At the r2SCAN+rVV10 level, Ta2NbSe4S2 (P3m1) shows a hydrostatic bulk modulus of 34.2 GPa.
At the r2SCAN level, Sr2ScGaO5 (Cmc21) shows a hydrostatic bulk modulus of 83.0 GPa.
According to r2SCAN, Lu2Zr2O7 (C2/m) has a hydrostatic bulk modulus of 98.3 GPa.
At the r2SCAN+rVV10 level, AgGaSnSe4 (I-4) shows a hydrostatic bulk modulus of 34.0 GPa.
According to r2SCAN, Sc3HfCu2 (P4/mmm) has a hydrostatic bulk modulus of 87.0 GPa.
According to r2SCAN+rVV10, AuPS4 (P-1) has a hydrostatic bulk modulus of 8.9 GPa.
According to r2SCAN+rVV10, Sr2Bi2S5 (P-3m1) has a hydrostatic bulk modulus of 37.9 GPa.
According to r2SCAN, La4Ge2Te (I-42d) has a hydrostatic bulk modulus of 46.6 GPa.